Compound & Symmetry & Method & Result \\
\hline
Ag₄TiTe₄ & I4̄2m & DFT-HSE06 & computed smallest direct gap 1.84 eV; computed E_g (with SOC) 1.42 eV; computed direct gap E_g,dir with spin-orbit coupling included 1.72 eV \\
CsBiZn₂Cl₈ & R3̄ & r²SCAN+rVV10 & computed smallest direct gap 3.80 eV; computed E_g (with SOC) 2.73 eV \\
CaSe₂ & C2/c & DFT-HSE06 & computed smallest direct gap 1.25 eV; computed E_g (with SOC) 1.17 eV \\
Ag₂NiSnF₈ & P2/m & DFT-HSE06 & computed smallest direct gap 3.22 eV; computed E_g (with SOC) 3.08 eV \\
Cs₂KNbTe₄ & I4̄2m & DFT-HSE06 & computed smallest direct gap 1.81 eV; computed E_g (with SOC) 1.65 eV; computed direct gap E_g,dir with spin-orbit coupling included 1.65 eV \\
C₃H₂Cl₃N₃ & P2₁/c & r²SCAN+rVV10 & computed smallest direct gap 3.74 eV \\
C2F4 & P21/c & DFT-HSE06 & computed smallest direct gap 6.63 eV; computed E_g (with SOC) 6.63 eV \\
HgZn₂Te₃ & Cc & DFT-HSE06 & computed smallest direct gap 1.44 eV; computed E_g (with SOC) 1.14 eV; computed direct gap E_g,dir with spin-orbit coupling included 1.14 eV \\
Na₂SiN₂ & Pbcn & DFT-HSE06 & computed smallest direct gap 3.69 eV; computed E_g (with SOC) 3.55 eV \\
Na₂AgPdCl₆ & P1 & DFT-HSE06 & computed smallest direct gap 1.10 eV \\
RbUI6 & C2/m & DFT-HSE06 & computed smallest direct gap 1.61 eV \\
AsS₂ & P1̄ & DFT-HSE06 & computed smallest direct gap 2.47 eV; computed E_g (with SOC) 2.31 eV \\
K2NiPd3F12 & P1 & DFT-HSE06 & computed smallest direct gap 2.42 eV \\
C₅H₈O₃S₂ & P2₁/c & r²SCAN+rVV10 & computed smallest direct gap 3.23 eV \\
Ca₅Nb₄O₁₅ & P3̄m1 & DFT-HSE06 & computed smallest direct gap 4.12 eV; computed E_g (with SOC) 4.01 eV \\
BaCaCo₂F₈ & P1̄ & r²SCAN+U & computed smallest direct gap 4.39 eV \\